First-principles data

[r²SCAN on r²SCAN+rVV10 geometries] bare (0001)-oriented ruthenium surface, surface Ru atom (bonded to 9 Ru, and to F of the adsorbate; level with the adsorbate-free surface's top heavy atom; one of 6 alike) beside reacted F2 (split into 2 × F (on Ru)), at a coverage of 0.99/nm² (remark: other products may be lower): ground-state QTAIM charge of Ru = 0.13 e, net Bader charge of the core-ionized ruthenium atom, core-hole charge included = -0.15 e